Simulation summary

| formula | symmetry | system | theory | ionisation energy [eV] |
|---|---|---|---|---|
| Ba2MgSeO6 | Fm-3m | (110) surface, 5.6 Å film | r²SCAN+D4 | 5.47 |